1. InGaZnO4 in a low-density amorphous state at 4.75 g/cm³, Zn atom (bonded to 3 O; to 4 O without the defect; 2.49 Å from the defect) at an O vacancy holding one H (charge +1; as H on metal; the missing O was bonded to 2 In and 1 Zn; nearest metals In at 2.1 Å, Zn at 2.5 Å, In at 2.6 Å, Zn at 2.9 Å and Zn at 3.7 Å): r²SCAN (remark: such values missed their lab check; a learned potential made the glass) quadrupole coupling C_Q of ⁶⁷Zn 57.8 MHz, field-gradient asymmetry η 0.32
2. amorphous Al2O3 surface with an OH density of 7.2 nm⁻², reaction O-H* + MoO2Br2 → O-MoO2Br* + HBr at a full inhibitor layer of bis(dimethylamino)dimethylsilane (bound by SiMe2(NMe2)2 + H* → SiC4H12N* + C2H7N; 1.8 per nm²), 1.11 nm² periodic slab model: optB88-vdW//r2SCAN+rVV10 (remark: not checked against measurements; an unconfirmed saddle; one patch of a glass that a learned potential made; the slab has a lower form) transition-state energy (relative to the separated reactants) -0.40 eV, activation barrier (from the adsorbed state) 0.86 eV, shift of the transition-state energy by the inhibitor (inhibited less uninhibited surface, each at its best site) 0.55 eV
3. Zr3AlN (space group Cmcm), r2SCAN structure, axes a < c < b: LAK mean Fermi velocity 4.69 ×10⁵ m/s
4. initially bare rutile TiO2(110) surface at HCl coverage of 2.6 nm⁻², in-plane supercell area: 1.15 nm2: r2SCAN+rVV10 (remark: sensitive to the slab's thickness) highest occupied level of the slab's upper half (relative to vacuum) -7.79 eV, lowest unoccupied level of the slab's upper half (relative to vacuum) -5.54 eV
5. gaseous SeHI, name: hydridoiodoselenium: ωB97X-D3(BJ) zero-point energy 0.218 eV
6. isolated system of one neutral lanthanum atom and one neutral bismuth atom, lowest-energy state found, classical scattering from the repulsive branch, as a function of c.m. collision energy: scalar-relativistic Hartree-Fock (remark: not checked against measurements) momentum-transfer cross section (at 100 eV) 6.88 Å², momentum-transfer cross section (at 300 eV) 4.29 Å², momentum-transfer cross section (at 1000 eV) 2.42 Å², momentum-transfer cross section (at 3000 eV) 1.34 Å²
7. tetragonal (P42/nmc) HfO2 with Lu on 3.12% of the cation sites and Nb on 3.12% of the cation sites, stress-free, one quasi-random Hf30LuNbO64 cell: DFT-LDA (remark: the same calculation in r2SCAN+rVV10 missed its lab check) mean static permittivity (at fixed strain) 54.2, lowest principal static permittivity (at fixed strain) 19.0, middle principal static permittivity (at fixed strain) 68.5, highest principal static permittivity (at fixed strain) 75.2
8. Ru vacancy in a stack of amorphous Al2O3 between Ru(0001) electrodes, outermost electrode layer at interface 1, site coordinated by 1 O + 9 Ru, 10.5×10¹³ cm⁻²: GGA-PBEsol (remark: one site in one model; includes a wider rearrangement of the stack; not checked against measurements) formation energy at the electrode's Fermi level (against hcp Ru) 1.54 eV
9. H interstitial in amorphous Ga2O3: HSE06 (relaxed in HSE06) + transition-state theory with r2SCAN prefactors (remark: a learned potential made the glass; the activation energy is too high, to judge by measurements) standard deviation over samples of the activation energy of the defect's diffusivity (charge +1, 100 to 400 °C) 0.15 eV
10. gaseous Ta(tBu)Cl4, name: (tert-butyl)tetrachlorotantalum: ωB97M-V//ωB97X-D3(BJ) change in the cation's energy on relaxing from the neutral's geometry -1.83 eV, change in the anion's energy on relaxing from the neutral's geometry -0.32 eV
11. the reaction AlFI3* → AlI3* + F* on Al/Rh-terminated RhAl(110): harmonic transition-state theory on rev-vdW-DF2 (remark: this method missed its lab check on barriers; an adsorbate has partly split; only an estimate, as no saddle converged; further bonds break past the saddle) log10 of the forward rate constant in s⁻¹ (200 °C) -0.7, log10 of the forward rate constant in s⁻¹ (300 °C) 1.7, log10 of the forward rate constant in s⁻¹ (400 °C) 3.4
12. hexagonal ruthenium (space group P63/mmc), unsupported (0001) film with a thickness of 2.35 nm, made, 11 monolayers, 300 K, transport along [1-100]: r²SCAN (remark: not checked against measurements) ballistic conductance per width (Fermi level shifted by -0.2 eV) 43.7 G₀/nm, ballistic conductance per width (Fermi level shifted by -0.1 eV) 43.5 G₀/nm, ballistic conductance per width (Fermi level shifted by +0.1 eV) 47.7 G₀/nm, ballistic conductance per width (Fermi level shifted by +0.2 eV) 47.3 G₀/nm
13. ε-TaN(10-11) surface reaction Ta(NH2)Cl3(ad) + H(ad) → Ta(NH2)Cl2(ad) + HCl(ad) (N termination): harmonic transition-state theory on RPBE//rev-vdW-DF2 (remark: the saddle is mainly another motion than the bond's breaking; a reactant or product has no intact minimum) log10 of the forward rate constant in s⁻¹ (200 °C, per site at unit coverages) -17.2, log10 of the forward rate constant in s⁻¹ (300 °C, per site at unit coverages) -11.9, log10 of the forward rate constant in s⁻¹ (400 °C, per site at unit coverages) -8.3
14. D011 Al3Ni, DFT-r2SCAN optimised structure, c0 < a0 < b0: LAK + Boltzmann transport with a constant mean free path (remark: the same calculation in r2SCAN missed its lab check) apparent carrier density from the size of the mean Hall coefficient at 295 K 1.53 ×10²² cm⁻³, Hall mobility at 295 K per nm of mean free path 2.64 cm²/(V s)
15. wurtzite gallium nitride (space group P63mc), pair made of O on the N site and Al on the Ga site (ON–AlGa), charge +1, atom: N with 1 Al at 1.87 Å and 3 Ga at 1.96 to 1.97 Å, 1.9 Å from the defect: HSE06 ΔSCF on r2SCAN geometries (remark: such values missed their lab check) core-level N 1s binding-energy shift (relative to the perfect crystal) 0.34 eV
16. aqueous [GaF2(OH)(H2O)3], octahedral, singlet: B3LYP-D4/C-PCM with no outer waters O-H bond length of the most positive H 0.972 Å, zero-point energy 237.9 kJ/mol, coordination number of Ga 6
17. bare TiN(100), tetrakis(dimethylamido)hafnium adsorbed on a full inhibitor layer of bis(dimethylamino)dimethylsilane (bound by SiMe2(NMe2)2 → SiC4H12N* + C2H6N*; 1.1 per nm²), less one molecule per cell,, 1.78 nm² cell: transition-state theory on rev-vdW-DF2//r2SCAN+rVV10 (remark: not checked against measurements; with estimated vibrations) Arrhenius activation energy of molecular desorption (250 °C) 2.58 eV, log10 of the rate constant of molecular desorption in s⁻¹ (150 °C) -6.4, log10 of the rate constant of molecular desorption in s⁻¹ (250 °C) -0.5, log10 of the rate constant of molecular desorption in s⁻¹ (350 °C) 3.5
18. the gas-phase dissociative electron attachment e⁻ + SiH2(NMe2) → SiH(NMe2) + H⁻: ωB97M-V//ωB97X-D3(BJ) (remark: not checked against measurements) thermochemical threshold energy at 0 K 1.27 eV
19. gas-phase dissociation GeH2Ph → GeHPh + H: B2GP-PLYP-D3(BJ)//ωB97X-D3(BJ) (remark: not checked against measurements) bond dissociation energy at 0 K 2.21 eV
20. the aqueous conversion of [In(HCO3)(OH)(H2O)4]⁺ (octahedral, singlet, ligand bound by 1 O, protonated at O) to [In(CO3)(H2O)4]⁺ (octahedral, singlet, ligand bound by 2 O), balanced by liquid water; ligand, in any protonation state: carbonate: PBE0-D3(BJ)/SMD//B3LYP-D4 with no outer waters (remark: not checked against measurements) standard Gibbs energy change at 25 °C 18.3 kJ/mol
21. amorphous SiO2 with 4.1 OH per nm², reaction [CH3O3S]* + MoCl5 → Cl* + [CH3O3S]MoCl4 at a full inhibitor layer of methanesulfonic acid (bound by MeSO3H + OH* → CH3SO3* + H2O; 3.4 per nm²), 1.45 nm² cell, gas at 10 Pa: transition-state theory on r2SCAN+rVV10 (remark: not checked against measurements; a structure isn't fully relaxed; from a constrained structure, not a true saddle; one patch of a glass that a learned potential made; the slab has a lower form; with estimated vibrations) Arrhenius activation energy of the reaction from the adsorbed state (400 °C) 1.22 eV, log10 of the prefactor of the reaction from the adsorbed state in s⁻¹ (400 °C) 13.2, log10 of the rate constant of the reaction from the adsorbed state in s⁻¹ (400 °C) 4.0, log10 of the reverse rate constant in s⁻¹ (400 °C) 6.2, log10 of the reaction probability per collision (400 °C) -8.2
22. cobalt solute at the Σ3[1-10](111) symmetrical tilt grain boundary in body-centered cubic tungsten, one W atom replaced by solute per 0.70 nm² of GB, 2.0 Å from the boundary plane: r²SCAN (remark: this method missed its lab check) segregation energy from a substitutional site in bulk W (negative if bound) -0.60 eV
23. gaseous SOF⁻, anion of: fluorooxosulfur: ωB97M-V//ωB97X-D3(BJ) ground-state spin multiplicity 1
24. one Se atom on free-standing pristine hexagonal bilayer SiO2: r2SCAN+rVV10 (remark: not checked against measurements; roughly relaxed, and needn't be a minimum or a saddle) energy relative to the free atom (held at the neck of the widest channel) 0.82 eV